DFT results

According to a learned potential, on a structure that the potential relaxed and DFT didn't, Cu₅S₆ (R3̄) has a V_MLIP (MLIP-relaxed geometry, not DFT-relaxed) of 18.71 A^3/atom, a MLIP formation energy (MLIP-relaxed structure, no DFT relaxation) of 0.002 eV/atom and an energy relative to competing phases from a machine-learning potential, on a geometry optimized with the potential but not with DFT of 234 meV atom⁻¹.